Calculated properties

Calculations on Ta2MoZnGa [Pmc21] with PBEsol (remark: doubtful: the cell and its end members may not have kept one structure) yield an enthalpy of mixing ΔH_mix from the P4/mbm end members Ta2MoGa2 and Ta2MoZn2 of -33.26 meV per atom.